First-principles data

When tetragonal H4Pb2CuO4I2 (P4mm) is calculated with SevenNet-l3i5 (machine-learned potential), the lowest optical phonon at the zone centre (negative if imaginary) is 37.60 cm⁻¹.
When trigonal InGa3P3Sb (P3m1) is calculated with PET-OMAD-S (machine-learned potential), the lowest optical phonon at the zone centre (negative if imaginary) is 36.54 cm⁻¹.
We ran PET-OMat-S (machine-learned potential) on tetragonal MgPd4Pt4 (I4/mmm) and found that its lowest optical phonon at the zone centre (negative if imaginary) is 91.93 cm⁻¹.
We ran DFT-PBEsol on Fe3Pt12Cu (P4/mmm) (remark: not the ground state) and found that its lowest optical phonon at the zone centre (negative if imaginary) is 49.44 cm⁻¹.
We ran rVV10 on monoclinic C5H11NO2 (P21/c) (at 4 GPa) and found that its lowest optical phonon at the zone centre (negative if imaginary) is 51.15 cm⁻¹.
We ran r2SCAN+D3(BJ) on monoclinic C4H7I2NS2 (Cc) (at 2.5 GPa) and found that its lowest optical phonon at the zone centre (negative if imaginary) is 44.41 cm⁻¹.
We ran MACE-MPA-0 (machine-learned potential) on tetragonal Sc3CoAu2 (P4/mmm) and found that its lowest optical phonon at the zone centre (negative if imaginary) is 52.06 cm⁻¹.
When monoclinic MgPb3S4 (C2/m) is calculated with PET-OMat-S (machine-learned potential), the lowest optical phonon at the zone centre (negative if imaginary) is 46.12 cm⁻¹.